First-principles data

When the Cl–N complex (Cl(C)–N(i)) in 4H-SiC (4H polytype, charge -1, spin 1/2, on the hexagonal site of C, about Cs symmetry, nucleus: C with 4 Si at 1.85 to 1.89 Å, 4.27 Å from the atom with the most spin, mean of 2 alike) is calculated with r2SCAN on HSE06 geometries (remark: in a test radical the isotropic part was over 25% off the all-electron value), the isotropic ¹³C hyperfine coupling constant is 14.4 MHz and the anisotropic ¹³C HFC A_aniso (A∥ = A_iso + 2A_aniso) is 0.82 MHz. When anion-doped polar o-Hf0.5Zr0.5O2 with 3.12% of the anion sites occupied by N and 1.56% of the O sites vacant as charge compensation ((001) epitaxial film, biaxial strain of 0%, alloy modelled by one Hf16Zr16O61N2 SQS, spatially uniform switching via a tetragonal structure) is calculated with r2SCAN+rVV10 (remark: not checked against measurements; the tetragonal structure is distorted), the polarization reversal barrier is 53.4 meV per formula unit, the energy of the switched state referenced to the as-built state, dopants staying on the same sites is 11.9 meV per formula unit and the Ps along c (ΔP/2) is 49.5 μC cm⁻². We ran PBEsol on the band of the umbrella of CH3 bonded to O (3 modes per cell) at the reacting site before the step O-H* + O-Hf(OMe)3* → (O)2Hf(OMe)2* + MeOH (earlier: Hf(OMe)4 monomer binds at O-H and loses OMe as MeOH) on amorphous SiO2 with 4.1 OH per nm² (1.5 nm² cell) (remark: such values missed their lab check in r2SCAN+rVV10; one small patch, and a learned potential made the glass) and found that its harmonic freq. (intensity-weighted avg.) is 1403 cm^-1. We ran RPBE//rev-vdW-DF2 on the reaction Rh(EtCp)(chd)(g) + 69/2 O3(g) → Rh(s) + 13 CO2(g) + 69/2 O2(g) + 17/2 H2O(g) (chd: 1,3-cyclohexadiene) (remark: this method missed its lab check, putting depositions too far uphill) and found that its reaction energy from total electronic energies is -121.72 eV, its Gibbs free energy of reaction at 200 °C and 1 bar partial pressure of each gas is -135.41 eV, its Gibbs free energy of reaction at 300 °C and 1 bar partial pressure of each gas is -138.38 eV and its Gibbs free energy of reaction at 400 °C and 1 bar partial pressure of each gas is -141.29 eV. When Ge on Mo's site in amorphous Mo2C (mean over sites) is calculated with RPBE on r2SCAN geometries (remark: not checked against measurements; a learned potential made the glass; sites were chosen for an easy hop of the host's atom), the binding energy of the solute–V_Mo pair at neighbouring sites (positive = bound) is 0.08 eV. We ran a collision-limit estimate on ωB97M(2)//PBE0-D3(BJ) on the gas-phase reaction LaCp2(hmds) → LaCp2 + hmds (hmds: bis(trimethylsilyl)amido) (remark: not checked against measurements) and found that its upper-limit estimate of log10(k∞ / s⁻¹) at T = 200 °C is -30.0, its upper-limit estimate of log10(k∞ / s⁻¹) at T = 300 °C is -20.9 and its upper-limit estimate of log10(k∞ / s⁻¹) at T = 400 °C is -14.4. When the Mg–W complex (MgHf–WHf) in ZrHfO4 in Pc (polar orthorhombic phase, Hf and Zr in alternate (001) planes, charge +1, spin 1/2, about C1 symmetry, nucleus: O with 2 Zr at 2.04 to 2.12 Å and 1 Hf at 2.16 Å, 2.8 Å from the atom with the most spin) is calculated with r2SCAN on HSE06 geometries (remark: in a test radical the isotropic part was over 25% off the all-electron value), the isotropic ¹⁷O hyperfine constant A_iso is -6.35 MHz and the uniaxial hyperfine constant b of the oxygen-17 nucleus (A∥ = a + 2b) is -5.13 MHz. When the third transition structure on the aqueous OH⁻ pathway for Si-Si bond breaking in Si(SiH3)F2-SiH3 as a cluster model of silicon (2 further explicit waters, etchant at 1 mol/L, associative path; at this point: H transfer) is calculated with B3LYP-D4/C-PCM, the Si-Si bond distance (bond to the leaving group) is 4.044 Å and the magnitude of the imaginary vibrational frequency is 727 cm^-1. When the first intermediate in the aqueous cleavage of the Si-O bond of Si(OH)-O at a corner of the cube Si8O12, whose other corners bear H (a cluster model of SiO2) by acid hydrolysis with H3O⁺ (3 further explicit waters, etchant at 1 mol/L, associative path; at this point: adduct) is calculated with B3LYP-D4/C-PCM, the Si–O(leaving group) distance is 1.635 Å. When the C–C complex (CP–CP) in InP (q = +2, point group Cs) is calculated with r2SCAN, the d(C–C) at the defect (64-site cell, 1 k-point) is 1.260 Å and the total spin moment m_spin is 0 μ_B. We ran HSE06 on r2SCAN geometries on an In atom (with a share of the trapped electrons; neighbours O at 2.05, 2.13 and 2.23 Å; nearest metal In at 3.00 Å; 4.37 Å from the defect) at interstitial H (charge -1; as a hydroxyl; nearest metals In at 2.3 Å, In at 2.6 Å, In at 2.7 Å, In at 2.9 Å and In at 3.0 Å) in amorphous In2O3 (remark: such values missed their lab check, which had only other elements; a learned potential made the glass; metals trap two of the electrons, and in HSE06 such forms are almost never as stable as charge +1; includes a lasting rearrangement of the glass) and found that its C_Q(¹¹⁵In) is -308 MHz and its quadrupolar asymmetry is 0.55. When a surface O atom (bonded to H and 2 Hf, and to Al of the adsorbate; 0.1 Å above the adsorbate-free surface's top heavy atom; one of 2 alike) beside reacted AlCl3 (split into AlCl2 (on Hf and O) and Cl (on Hf)) on monoclinic HfO2(001) hydroxylated to 7.6 bridged OH groups/nm² (0.95 nm⁻² coverage) is calculated with r2SCAN ΔSCF on r2SCAN+rVV10 geometries (remark: its lab check passed, but had no case like this; other products may be lower), the EB(O 1s) (adsorbate-free surface E_vac = 0, calibrated to one experimental line) is 537.44 eV, the ΔEB(O 1s) relative to the substrate line is 2.14 eV, the initial-state term of ΔEB(O 1s) relative to the substrate line is 0.93 eV and the relaxation contribution to the O 1s chemical shift with respect to the substrate peak is 1.21 eV. When the asymmetric 69° grain boundary (-3 -7 5)/(3 -1 11) in L10 TiAl is calculated with PBEsol + Landauer transport (remark: the same calculation in r2SCAN missed its lab check on pure metals' clean boundaries; without spin, though a magnetic state lies lower), the area-normalized resistance is 1.78 fΩ m², the average probability that an electron coming from the (-3 -7 5) grain is reflected is 62.0 %, the average probability that an electron coming from the (3 -1 11) grain is reflected is 57.3 % and the ballistic Landauer conductance per unit area is 0.3350 ×10¹⁵ S/m². We ran PBE0-D3(BJ) on r2SCAN+rVV10 geometries on the reaction Si-O + H2S → Si-SH + H-O of one molecule with one Si-O bond in amorphous SiO2 with one OH group per six Si atoms (Si36O75H6 model) (for one 1.61 Å Si–O bond selected for low product energy, attacked Si coordinated by 4 O, leaving O by 2 Si, Si–O–Si angle 141°) (remark: the same calculation in r2SCAN+rVV10 missed its lab check on reaction energies; the glass is a bond-switching model) and found that its net reaction energy E_rxn (reference: molecule in vacuum and empty glass matrix, negative values favorable) is 0.10 eV. We ran HSE06 on the Ga–Ga complex (GaAs–GaAs) in GaAs (charge +1, spin 1/2, about Cs symmetry, nucleus: As with 4 Ga at 2.44 to 2.47 Å, 4.18 Å from the atom with the most spin, mean of 2 alike) (remark: the ground state is unsure; the isotropic part lacks core polarization; in a test radical the isotropic part was over 25% off the all-electron value) and found that its arsenic-75 hyperfine tensor eigenvalue with the smallest absolute value is 3.07 MHz, its principal HFCC A(⁷⁵As), intermediate in magnitude is 5.07 MHz and its largest-magnitude principal value of the ⁷⁵As hyperfine tensor is 60.7 MHz. We ran r2SCAN+rVV10//rev-vdW-DF2 on MoO2Cl2 adsorbed on Si-terminated tetragonal MoSi2(112) precovered with 6.5 CH3 per nm² (supercell area of 1.24 nm²) (remark: the same calculation in rev-vdW-DF2 missed its lab check on clean surfaces; the surface itself rearranges; the layer rearranges into a higher form than its reference, and a lower one may exist; it may split as it lands; an adsorbed state may be short-lived; the layer has a lower arrangement that the search missed; may include a further rebuilding of the surface) and found that its change in adsorption energy relative to the clean surface (positive = weaker binding) is 0.24 eV. We ran LDA on the Ruddlesden-Popper phase Sr5Ti4O13 with 2 Ba substituted for Sr in a cell of 2 formula units (lowest arrangement found, stress-free, space group Aea2, the ideal Ruddlesden-Popper cell's axes a ≤ b) (remark: the same calculation in PBEsol on the r2SCAN+rVV10 structure missed its lab check) and found that its high-frequency dielectric constant along a is 5.96, its ε^∞_bb is 5.96 and its high-frequency relative permittivity parallel to the c axis is 5.74. When the band of the twist of CH2 bonded to C and N (mixed with the wag of CH2 bonded to C and N; 3 modes per cell) at the reacting site after the step N-H* + Hf(NEtMe)4 → N-Hf(NEtMe)3* + HNEtMe on Si(100)-2×1 saturated with one NH2 and one H per dimer (NH2 groups aligned on one side of the row) (1.2 nm² surface cell) is calculated with PBEsol (remark: not checked against measurements; the product may have lower forms), the infrared intensity per cell for polarization perpendicular to the surface is 4.2 km/mol. We ran HISS on a Mo dopant on a Ga site (MoGa) in β-Ga2O3 (Ga site in a shell of 4 O, mean radius 1.84 Å, charge states +3 and +2 with net moments of 0 μB and 1 μB respectively, the +2 state being metastable) (remark: the host also self-traps holes; such barriers missed their lab check, and real ones can be far lower) and found that its classical hole capture barrier at charge +2 from the configuration coordinate diagram is 0.12 eV and its Marcus barrier for hole capture in charge state +2 is 0.10 eV. We ran r2SCAN on cubic SrTiO3 (Pm-3m) with W on 12.5% of the Ti sites (2.1×10²¹ cm⁻³) (periodic array of neutral dopants, at the undoped r2SCAN lattice, no spin-orbit coupling) (remark: the same calculation in HSE06 missed its lab check) and found that its electron optical mass is 0.838 m0 and its bare plasma frequency ωp is 2.63 eV. When hexagonal MoSe2 (2H, P63/mmc) with 6.25% Cl occupancy of the Se site (2.0×10²¹ Cl atoms/cm³) (3D bulk layered phase, charge-neutral ordered dopants, undoped r2SCAN+rVV10 cell, 3m dopant site, no spin-orbit) is calculated with r2SCAN on r2SCAN+rVV10 geometries (remark: the same calculation in HSE06 missed its lab check; another form is close in energy, and other methods may prefer it), the calculated host band gap change from the same number of free electrons alone (jellium countercharge, no dopant atoms) is -0.010 eV. When initially bare CoSi2(111), ending in a Si-Co-Si trilayer, after adsorbing 0.9 I per nm² (1.10 nm² cell) is calculated with r2SCAN+rVV10 (remark: from a provisional projection), the ICOHP_avg,before of retained Si–Co back bonds for surface Si that ends up bonded to 1 added I is -2.43 eV and the avg. ICOHP (Si–Co back bonds, intact), after modification, surface Si bound to 1 added I is -2.28 eV. When an O atom (bonded to 1 Ga and 3 Zn; 2.69 Å from the defect) at an O vacancy (charge +2; the missing O was bonded to 1 Ga and 2 Zn; nearest metals Ga at 2.4 Å, Zn at 2.7 Å, Zn at 2.7 Å, Zn at 2.7 Å and Zn at 2.8 Å) in amorphous ternary oxide containing gallium and zinc in a mole ratio of 1 to 5 is calculated with HSE06 on r2SCAN geometries (remark: such values missed their lab check; a learned potential made the glass), the ¹⁷O quadrupolar coupling constant C_Q is -2.58 MHz. We ran r2SCAN on r2SCAN+rVV10 geometries on a surface O atom (bonded to 2 Zr, and to C of the adsorbate; 0.1 Å above the adsorbate-free surface's top heavy atom) beside intact adsorbed CoCp(CO)2 on clean monoclinic ZrO2(-111) surface (0.75 nm⁻² coverage) (remark: less sure, as electrons probably drifted into a level that the hole pulls down) and found that its atoms-in-molecules (AIM) charge on O with the core vacancy present and its charge counted is -0.78 e.